Computed values

Formula, Symmetry, Case, Functional, Remark, Activation energy for net-transport (non-tracer) diffusion of whole formula units along the c axis at 300 °C [eV], "log10[Df.u. (cm² s⁻¹)] for net mass transport, not tracer diffusion, at 100 °C, ∥ c", "log10[Df.u. (cm² s⁻¹)] for net mass transport, not tracer diffusion, at 300 °C, ∥ c", "log10[Df.u. (cm² s⁻¹)] for net mass transport, not tracer diffusion, at 400 °C, ∥ c"
titanium monosilicide (TiSi), "Pnma, no. 62", 0.2 atomic percent excess silicon, RPBE + transition-state theory with r2SCAN vibrations, the same calculation in r2SCAN missed its lab check on diffusion in compounds; leaves out a mechanism that could be faster; a lower path may exist, 3.81, -53.2, -35.3, -30.3